With GGA-PBEsol, we obtain for TiNi (Immm, no. 71) a DOS within ~0.4 eV of EF of 1.082 states/eV per atom. With GGA-PBEsol, we obtain for Co2NiAg (I4/mmm, no. 139) an a-axis length of 3.574 Å and a lattice parameter c of 7.512 Å. Calculations on the neutral point defect V_{Sb} (site 2 of 2) in Ba8Sb5Te (I-4, no. 82) (28-atom cell) with r²SCAN (remark: doubtful: the average over energy may be far from the value at the Fermi level itself, and can even change the other way) yield a DOS within ~0.4 eV of EF of 0.104 states/eV per atom. With HSE, we obtain for HfTiTa2Ge2 (100) (I4mm, no. 107) (3.8 Å film) (remark: doubtful: it includes the strain energy of another functional's geometry) a surface energy of 2.38 J m-2. With r²SCAN, we obtain for S substituting for O (next to 2 Si) in Bi2Si3O9 (P63/m) (1 in 18) a ΔE_sub of 4.15 eV. Calculations on HfNi6Ge6 (10-11) (P6/mmm, no. 191) (11.4 Å film) with PET-OMat-S (machine-learned potential) yield a surface energy of 1.13 J m-2. With HSE, we obtain for P substituting for O (next to 1 Ca, 1 Te and 1 Zr) in CaZr2TeO8 (Cmmm) (1 in 16) a ΔE_sub of 5.55 eV. With r²SCAN, we obtain for NiPt3O8 (P-3m1) (remark: doubtful: it includes the strain energy of another functional's geometry) a heat of formation of -0.64 eV per atom. Calculations on Ba2SrIn (I-4) with PET-OMat-S (machine-learned potential) yield an average volume per atom of 49.0 Å3/atom. With PBE0, we obtain for KIn2F7 (Cmmm, no. 65) a computed bandgap energy of 6.84 eV. Calculations on TaTiMoPt (I4/mmm, no. 139) with HSEsol yield a DOS within ~0.4 eV of EF of 0.496 states/eV per atom and a formation energy referenced to the P4/mmm phases of Ti2MoPt and Ta2MoPt of -26.06 meV per atom. Calculations on hexagonal LaBr3 (0001) (P6_3/m, no. 176) (20.0 Å film) with sX-LDA yield an IP of 7.36 eV. With HSE, we obtain for CoNi4Cu2 (C2/m) (remark: doubtful: the cell isn't fully relaxed) an average volume per atom of 11.7 Å3/atom. With r2SCAN+SOC, we obtain for YbAu2Si2 (100) (I4/mmm, no. 139) (10.6 Å film) an E_vac − EF of 4.43 eV. With GGA-PBEsol, we obtain for Hf2ZrTiN2 (010) (Amm2, no. 38) (11.2 Å film) a surface energy of 2.50 J m-2. With r²SCAN, we obtain for the neutral point defect V_{Pd} in Pd2Au2AgCu2 (C2/m, no. 12) (28-atom cell, from the pure elements) an energy of formation of 1.10 eV. Calculations on the neutral point defect V_{Au} (next to 1 Au, 4 Cu, 4 Sb and 1 Sn) in Au2Cu2SnSb (I4mm, no. 107) (30-atom cell) with r2SCAN+SOC yield a DOS within ~0.4 eV of EF of 0.334 states/eV per atom. Calculations on the neutral point defect V_{Sb} (site 1 of 4) in In6AlSb7 (I-4m2, no. 119) (28-atom cell) with HSE yield a computed HOMO-LUMO energy gap ΔEHL of 0.000 eV. Calculations on NaCuZrTe3 (100) (Pnma, no. 62) (22.1 Å film) with r²SCAN yield an average nearest-neighbour interatomic distance of 2.801 Å, a slab thickness between the outermost nuclei of 20.00 Å and a shortest nearest-neighbor distance of 2.601 Å. With r2SCAN+SOC, we obtain for Ta9Zn2Pd25 (C2, no. 5) (far pair) (remark: doubtful: it includes the strain energy of another functional's geometry) a defect pairing energy (negative when pairing is favourable) of 0.446 eV. Calculations on As substituting for S in Cu2ZnSiS2Te2 (C2) (1 in 8) with r²SCAN yield an a-axis length of 12.51 Å, a unit-cell parameter b of 5.596 Å, a lattice parameter c of 5.582 Å, an average nearest-neighbor distance at the 4-coordinate dopant site of 2.350 Å and a relative change in volume per atom of 0.848 %. Calculations on Sr2PtSn6 (10-10) (P-3m1, no. 164) (11.6 Å film) with GGA-PBEsol yield an E_vac − EF of 3.26 eV. Calculations on Cd5Se2STe2 (Imm2, no. 44) with HSE yield a heat of formation of -0.67 eV per atom. With r²SCAN, we obtain for the neutral point defect V_{Hg} in HgZnSTe (I2_12_12_1, no. 24) (32-atom cell, from the pure elements) an energy of formation of 1.36 eV. With GGA-PBEsol, we obtain for the (010) surface of MnFe2Ga (Immm) (4.0 Å film) a computed bandgap energy of 0.00 eV. Calculations on a sheet of YBr3 (R-3) (1 layer) with PET-MAD-S 1.6+D3(BJ) (machine-learned potential) yield a cleavage energy of 0.18 J m-2. With GGA-PBEsol, we obtain for the (100) surface of SrCaSi4 (I-4m2) (4.3 Å film) a surface energy of 0.96 J m-2. With r2SCAN+SOC, we obtain for Pb2SSe (100) (P4/nmm, no. 129) (13.0 Å film) an electron affinity of 3.87 eV. Calculations on the neutral point defect Ti_{In} in Ti6InBi (Amm2, no. 38) (32-atom cell, from the pure elements) with BEEF-vdW (remark: doubtful: it includes the strain energy of another functional's geometry) yield an energy of formation of 0.57 eV. With SCAN, we obtain for Ti2NiSi2 (P4/mbm) (remark: doubtful: it includes the strain energy of another functional's geometry) a heat of formation of -0.77 eV per atom. With r²SCAN, we obtain for the point defect Hg_{Zn} (site 3 of 4) in Zn4S3Se (R3m, no. 160) (1 in 16) an a-axis length of 3.883 Å, a lattice parameter c of 38.05 Å, an average nearest-neighbor distance at the 4-coordinate dopant site of 2.520 Å and a relative change in volume per atom of 1.814 %. With r2SCAN+SOC, we obtain for W2Al3Ge (Amm2, no. 38) a heat of formation of 0.04 eV per atom.